Computed values

Compound, Space group, Functional, Remark, Formation energy from the elements [eV per atom]
Ag5Cu, P-3m1, r²SCAN, -, 0.1
SrGaTaO5, C2/c, SevenNet-l3i5 (machine-learned potential), -, -2.7
Mg3Ge2CN6, C2/m, optB88-vdW, doubtful: it includes the strain energy of another functional's geometry, -0.4
Mg3Hg2ZnSe6, P3m1, r²SCAN, -, -0.9
ZnHg3S3Te, Pmn21, HSE, -, -0.4
HfPdAgAl, F-43m, SevenNet-0 (machine-learned potential), -, -0.5
MgLuZn, P-62m, PET-OMat-S (machine-learned potential), -, -0.2
HfPtNiGa, F-43m, GGA-PBEsol, -, -0.7
Ti3C2Sn MAX phase, P63/mmc, HSE, -, -0.9
TaNiAs, P63/mmc, AM05, -, -0.3
Ti2As, I4/mmm, r²SCAN, -, -0.9
Pt2CuAl, P4/mmm, LAK, -, -0.7
LuWO4, Cmmm, GGA-PBEsol, -, -2.6
MoRu3Cu2, P4/mmm, GGA-PBEsol, -, 0.3
SnPb3Ge4Si4, P1, vdW-DF2, doubtful: it includes the strain energy of another functional's geometry, 0.3
PbZnS2, R-3m, r²SCAN, -, -0.6